Calculated properties

- Ag$_2$C$_2$O$_5$ (P1, #1): DFT-r2SCAN elastic stiffness constant C$_{44}$ 13.9 GPa, elastic stiffness constant C$_{55}$ 21.1 GPa, elastic stiffness constant C$_{66}$ 7.8 GPa, elastic stiffness constant C$_{14}$ -7.8 GPa, elastic stiffness constant C$_{15}$ -11.8 GPa, elastic stiffness constant C$_{16}$ -12.3 GPa
- Cs2HfMo3O12 (C2/c): DFT-r2SCAN elastic stiffness constant C$_{46}$ -2.7 GPa
- Mo$_2$NdO$_8$Tl (P4/nnc, #126): DFT-r2SCAN elastic stiffness constant C$_{11}$ 78.4 GPa, elastic stiffness constant C$_{12}$ 26.5 GPa, elastic stiffness constant C$_{13}$ 43.7 GPa, elastic stiffness constant C$_{33}$ 103 GPa, elastic stiffness constant C$_{44}$ 38.1 GPa, elastic stiffness constant C$_{66}$ 24.5 GPa
- PSe$_3$Si$_2$Y$_6$ (C2/m, #12): DFT-r2SCAN elastic stiffness constant C$_{44}$ 73.7 GPa, elastic stiffness constant C$_{55}$ 46.2 GPa, elastic stiffness constant C$_{66}$ 42.4 GPa, elastic stiffness constant C$_{15}$ 14.3 GPa, elastic stiffness constant C$_{25}$ -7.1 GPa, elastic stiffness constant C$_{35}$ -5.9 GPa